As measured, TlAgSe (Pnma) has a density of 8.93 g/cm³ (TiNiSi type, X-ray diffraction). DFT-r2SCAN gives TlAgSe (Pnma) a calculated density of 8.74 g/cc, an energy above the convex hull of competing phases of -10 meV/atom and a cohesive energy E_c of 2.81 eV/atom.

DFT-r2SCAN predicts that TlBOF2 (Pnma, no. 62) has a calculated density of 6.24 g/cc and a cohesive energy E_c of 5.06 eV/atom.